Hf2CrN3 in Immm by r2SCAN-L → calculated band-gap energy 0.00 eV